Computed values

We ran r2SCAN meta-GGA on tetragonal ordered Mg0.5Zn0.25Cd0.25Te (space group No. 82) and found that its static relative permittivity is 8.8.

When triclinic ZnTlAlSe3Te (space group No. 1) (under biaxial strain of -1.5% in the (001) plane, other dimensions fixed) is calculated with PET-MAD-S 1.6 (machine-learned potential), the strain-induced change in total energy is 3.460 meV atom⁻¹ and the ⟨σ∥⟩ (tension positive) is -1.379 GPa.

We ran MACE-MPA-0 (machine-learned potential) on monoclinic In3AlNAs3 (space group No. 8) (remark: without LO-TO splitting) and found that its maximum zone-center phonon frequency (no LO-TO splitting) is 571 cm⁻¹.

In the lab, unstrained NiB (Cmcm) shows a band gap of 0 eV (metallic, no gap). We ran HSE06 hybrid DFT on CrB-type NiB (-4.5% [010] uniaxial strain, lateral dimensions fixed) and found that its calculated bandgap energy is 0.00 eV.

When orthorhombic V6Al2C (space group No. 71) is calculated with DFT-LDA, the electronic density of states near the Fermi level (within about 0.2 eV) is 0.707 states/eV per atom.

When trigonal Pb3Hf2TiO9 (space group No. 156) is calculated with DFT-LDA (remark: doubtful: it includes the strain energy of another functional's geometry), the formation enthalpy is -2.85 eV per atom.

We ran r2SCAN meta-GGA on In2SnBi2 (space group C2/m) (-0.5% biaxial strain in the (100) plane) and found that its ⟨σ∥⟩ (tension positive) is -0.307 GPa.

We ran vdW-DF3-opt2 on triclinic ZnGaAlSeS2Te (space group No. 1) and found that its formation enthalpy is -0.75 eV per atom.

We ran r2SCAN meta-GGA on orthorhombic AgInSe2 (space group No. 31) and found that its electronic density of states near the Fermi level (within about 0.4 eV) is 0.066 states/eV per atom and its maximum phonon frequency at Γ (simulation cell) is 239.2 cm⁻¹.

When rhombohedral ordered In0.5Al0.5P0.25Sb0.75 (space group No. 160) is calculated with HSE06 hybrid DFT, the electron effective mass m* is 0.08 m_e.

When KAgTe (space group P-6m2) is calculated with vdW-DF3-opt2, the lowest optical phonon frequency at Γ (imaginary shown as negative) is 51.06 cm⁻¹.

When tetragonal Na2TlNbO4 (space group No. 121) is calculated with GAM, the formation enthalpy is -1.81 eV per atom.

When rhombohedral ordered HgS0.2Se0.4Te0.4 (space group No. 160) is calculated with DFT (PBEsol), the incompressibility is 47 GPa.

When BaAs (space group P-6m2) is calculated with SG4, the elastic stiffness c44 is 17.18 GPa, the Poisson's ratio (Hill) is 0.298, the longitudinal sound velocity vl (polycrystalline) is 3.360 km/s, the transverse acoustic velocity vT in polycrystalline form is 1.803 km/s and the elastic-constant Debye temperature TD is 183.9 K.

When VF2Cl2 (space group P2/c) is calculated with r2SCAN+D3(BJ), the maximum site-projected spin moment is 0.837 μB.

When monoclinic Rb2KPdCl5F (space group No. 8) is calculated with SevenNet-l3i5 (machine-learned potential), the formation enthalpy is -1.54 eV per atom.

We ran DFT (PBEsol) on cubic MgLuPdAg (space group No. 216) and found that its room-temperature resistivity is 13.8 μΩ cm.

When trigonal K3Ta2SbO9 (space group No. 164) is calculated with DFT (PBEsol), the lowest optical phonon frequency at Γ (imaginary shown as negative) is 153.7 cm⁻¹, the orientationally averaged electronic relative permittivity εr,∞ is 4.844, the orientationally averaged refractive index in the long-wavelength limit is 2.201 and the birefringence n∥ − n⊥ relative to the optic axis is -0.015.

We ran PET-OMAD-S (machine-learned potential) on cubic HfAg2In (space group No. 225) and found that its incompressibility is 113 GPa.

When CoIrGe2Si2 (space group R-3m) is calculated with DFT-LDA (remark: doubtful: it includes the strain energy of another functional's geometry), the formation enthalpy is -0.32 eV per atom.

When palmierite-type Sr3V2O8 (biaxially strained by +1.5% in the (10-10) plane) is calculated with DFT (PBEsol), the lowest optical phonon frequency at Γ (imaginary shown as negative) is -78.09 cm⁻¹, the orientationally averaged electronic relative permittivity εr,∞ is 3.884 and the orientationally averaged refractive index in the long-wavelength limit is 1.971.

As measured, Sr3N2 (phase not stated) has a formation enthalpy of -394 kJ/mol (298 K). We ran r2SCAN meta-GGA on monoclinic Sr3N2 (space group No. 12) and found that its formation enthalpy is -0.63 eV per atom.

We ran HSE03 on trigonal AlB2P3 (space group No. 156) (remark: doubtful) and found that its calculated bandgap energy is 0.31 eV.

We ran DFT (PBEsol) on tetragonal ordered RbLiSe0.5Te0.5 (space group No. 99) and found that its incompressibility is 21 GPa.

When rhombohedral MgGa2GeO6 (space group No. 146) is calculated with DFT (PBEsol), the cell volume per atom is 9.7 Å³ per atom.

We ran PET-OMAD-S (machine-learned potential) on hexagonal ordered W0.75Mo0.25N (space group No. 187) and found that its lowest optical phonon frequency at Γ (imaginary shown as negative) is 105.7 cm⁻¹.

Experiment gives CoB (Pnma) a band gap of 0 eV (a metal, no gap). When orthorhombic CoB (space group No. 62) is calculated with rVV10, the calculated bandgap energy is 0.00 eV.

We ran WC on MgInGaO4 (space group R3m) and found that its calculated smallest direct gap is 2.153 eV.

We ran r2SCAN meta-GGA on CaSO2 (space group Aea2) and found that its crystallographic density Dx is 3.043 g/cm3, its average nearest-neighbor distance is 1.817 Å, its unit cell dimension a is 5.720 Å, its lattice parameter b is 6.430 Å, its unit-cell edge length c is 6.179 Å and its nearest-neighbor distance averaged over O atoms is 1.603 Å.

When tetragonal ScRhCu2 (space group No. 123) is calculated with HSE06 hybrid DFT, the electronic density of states near the Fermi level (within about 0.2 eV) is 0.151 states/eV per atom.

We ran r2SCAN meta-GGA on orthorhombic InB3P2As2 (space group No. 38) and found that its Hill shear modulus is 64.50 GPa, its isotropic Young's modulus in the Voigt–Reuss–Hill (VRH) scheme is 160.8 GPa, its Poisson's ratio (Hill) is 0.246, its empirically predicted hardness HV is 9.739 GPa, its longitudinal sound velocity vl (polycrystalline) is 6.451 km/s and its transverse acoustic velocity vT in polycrystalline form is 3.743 km/s.

When MgHfCuZn (space group F-43m) is calculated with rev-vdW-DF2, the cell volume per atom is 16.7 Å³ per atom.